Computed values

Q: What does revTPSS give for Al$_{2}$AsO$_{8}$P (I$\bar{4}$) (remark: doubtful: it includes the strain energy of another functional's geometry)?
A: The E$_{form}$ is -2.29 eV/atom.

Task: estimate the GGA-PBE result for Zn4SSeTe2 (Amm2).
Answer: E$_{form}$ -0.57 eV/atom

Q: What does GGA-PBEsol give for MgZnAl8Hf2N12 (Cm)?
A: The E$_{form}$ is -1.37 eV/atom.

Task: estimate the GGA-PBEsol result for Al$_{3}$C$_{4}$O$_{4}$V$_{3}$ (Pm) (remark: doubtful: it includes the strain energy of another functional's geometry).
Answer: E$_{form}$ -0.99 eV/atom

Q: What does GGA-PBE give for Cs2HgS2 (Pbam) (remark: doubtful: it includes the strain energy of another functional's geometry)?
A: The E$_{form}$ is -0.86 eV/atom.

Q: What does MACE-MPA-0 (machine-learned potential) give for LuORbS (R3m)?
A: The E$_{form}$ is -2.27 eV/atom.

Q: What does optB88-vdW give for As$_{2}$Pd$_{2}$Sr (I4/mmm)?
A: The E$_{form}$ is -0.70 eV/atom.

Q: What does r²SCAN give for VLu2AsO8 (I-4m2)?
A: The E$_{form}$ is -2.92 eV/atom.

Q: What does MACE-MPA-0 (machine-learned potential) give for AuI$_{3}$Rb (C2/m)?
A: The E$_{form}$ is -0.83 eV/atom.

Q: What does PBE+D3(BJ) give for VSn2S6 (C2/m)?
A: The E$_{form}$ is -0.61 eV/atom.

Q: What does MACE-MPA-0+D3(BJ) (machine-learned potential) give for O$_{6}$SnSr$_{2}$Ti (I4/m)?
A: The E$_{form}$ is -2.95 eV/atom.

Q: What does GGA-PBE give for YIn2N3 (Cmcm)?
A: The E$_{form}$ is -0.38 eV/atom.